Calculated properties

Compound & Space group & Case & Theory & Remark & Result \\
\hline
Al₂Sc & No. 227 & native Sc interstitial (Scᵢ), displacing one Al atom from its lattice site & r2SCAN + dilute-defect thermodynamics & not checked against measurements & effective formation energy at low temperature (stoichiometric crystal) 4.74 eV \\
monoclinic ZrO2 & P21/c & Rh on Zr's site, net spin 2 μB at charge +1 and 1 μB at charge 0 & r²SCAN & such energies were too low in their lab check & vertical emission energy if radiative (electron capture at charge +1) 2.81 eV; vertical photoionization energy (electron release from charge 0) 4.12 eV \\